First-principles data

With r2SCAN+rVV10, we obtain for trigonal Sn$_{3}$P$_{2}$Se$_{6}$ (space group P-3, #147) (remark: has imaginary modes; without LO-TO splitting) a maximum zone-center phonon frequency (no LO-TO splitting) of 368 cm^-1. Calculations on monoclinic Ca$_{2}$VN$_{3}$ (space group C2/c, #15) (evaluated at temperature T = 600 K) with DFT-r2SCAN yield a phononic part of the thermal conductivity for heat flow along the crystallographic a axis of 2.2 W/m·K, a κ$_{ph}$ ∥ b of 1.9 W/m·K and a c-axis lattice thermal conductivity of 2.1 W/m·K.